DFT results

formula & symmetry & method & formation energy [eV per atom] \\
\hline
neodymium gold antimonide Nd3Au3Sb4 & I-43d & r²SCAN+rVV10 & -1.01 \\
Ce3RhPt2InPb2 & Amm2 & DFT (r2SCAN) & -0.94 \\
palladium gold boride Pd12AuB4 & Im-3 & DFT (r2SCAN) & -0.19 \\
InBi4 & C2/m & r²SCAN+rVV10 & 0.09 \\
KGd(SO4)2·H2O & P2_1/c & DFT (r2SCAN) & -2.01 \\
intermetallic CaPt2Ga5 & Immm & DFT (r2SCAN) & -0.66 \\
Ti3Cu4Zn & P4/mmm & DFT (r2SCAN) & -0.10 \\
Li2HgMnBr6 & R3 & r²SCAN+U+rVV10 & -1.20 \\
Tl2Zr3OF12 & R-3m & DFT (r2SCAN) & -3.62 \\
copper niobium oxide CuNbO3 & P-1 & DFT (r2SCAN) & -2.10 \\
zirconium nickel silicide Zr2NiSi & Amm2 & DFT (r2SCAN) & -0.72 \\
Ge2Ta2O7 & Cmc21 & DFT (r2SCAN) & -2.30 \\
LiCa2PuO6 & P21/c & DFT (r2SCAN) & -2.82 \\
yttrium iridium silicide Y2IrSi2 & C2/m & DFT (r2SCAN) & -1.05 \\
KC2O4N5·2H2O & P1 & r²SCAN+rVV10 & -0.54 \\
C20H30Cl2MnN8O4 & P-1 & r²SCAN+rVV10 & -0.19 \\
YBiGeO5 & Pbca & DFT (r2SCAN) & -2.40 \\
lanthanum rhodium germanide La3Rh2Ge4 & C2/m & DFT (r2SCAN) & -0.95 \\
mercury indium gallium chloride HgInGaCl4 & C2/m & r²SCAN+rVV10 & -1.03 \\
cesium gold bismuth phosphide Cs4Au2BiP & Amm2 & r²SCAN+rVV10 & -0.56 \\
Ni2Cu3 & R-3m & DFT (r2SCAN) & 0.03 \\
Eu(OH)At & Pnma & DFT (r2SCAN) & -1.88 \\
Yb2NCl3 & P-1 & DFT (r2SCAN) & -2.15 \\
intermetallic CaHfAu2 & P4/mmm & DFT (r2SCAN) & -0.63 \\